Simulation summary

Q: What does r2SCAN give for a free-standing [2-1-10] NW (diameter 0.58 nm) of Pd2Al3 in #164 (7-atom Al4Pd3 repeat unit)?
A: The mean relative bond-length change Δd/d_0 on relaxing the ideal bulk-truncated structure is -1.6 % and the maximum wire width measured from nucleus to nucleus is 4.4 Å.

Q: What does r2SCAN give for a free-standing [010] NW (diameter 0.57 nm) of PdSi in #62 (6-atom Pd3Si3 repeat unit)?
A: The mean relative bond-length change Δd/d_0 on relaxing the ideal bulk-truncated structure is -4.5 % and the maximum wire width measured from nucleus to nucleus is 4.4 Å.

Q: What does r2SCAN give for a free-standing [100] NW (diameter 0.78 nm) of Mo3Si in #223 (16-atom Mo12Si4 repeat unit) (remark: magnetic here, unlike the bulk, perhaps spuriously)?
A: The mean relative bond-length change Δd/d_0 on relaxing the ideal bulk-truncated structure is -2.9 % and the maximum wire width measured from nucleus to nucleus is 6.3 Å.

Task: estimate the r2SCAN result for a free-standing [001] NW (diameter 0.63 nm) of Pt2Si in #139 (12-atom Pt8Si4 repeat unit).
Answer: mean relative bond-length change Δd/d_0 on relaxing the ideal bulk-truncated structure -2.0 % and maximum wire width measured from nucleus to nucleus 4.6 Å

Task: estimate the r2SCAN result for a free-standing [10-10] NW (diameter 0.48 nm) of Re in #194 (6 atoms/cell) (remark: magnetic here, unlike the bulk, perhaps spuriously).
Answer: mean relative bond-length change Δd/d_0 on relaxing the ideal bulk-truncated structure -6.7 % and maximum wire width measured from nucleus to nucleus 3.0 Å